HSEsol predicts that BiS$_4$SbSc$_2$ in C2, no. 5 (remark: doubtful: the cell and its end members may not have kept one structure) has an energy of mixing from ScBiS2 and ScSbS2 in the C2/c structure of -0.612 meV/atom.